DFT results

formula & system & theory & remark & result \\
\hline
SnSSe/SnS2 heterobilayer (top/bottom) in AbC/BaC stacking, upper layer Se-Sn-S bottom to top & atomic planes listed from the bottom, A/B/C for anions, layers strained to share one in-plane unit cell & rev-vdW-DF2 & not checked against measurements; sensitive to the choice of valence shells & energy relative to AbC AcB stacking 3.36 meV per unit cell; interlayer spacing between the facing atomic planes 2.992 Å \\
antiparallel bilayer of CdI2-type ZnBr2 on HfSe2 in AbC CbA stacking & atomic planes listed from the bottom, A/B/C for anions, layers strained to share one in-plane unit cell & HSE06-D3(BJ) on r2SCAN+rVV10 geometries & not checked against measurements; sensitive to the layer spacing, which this method didn't relax & energy relative to AbC AcB stacking 92.87 meV per unit cell \\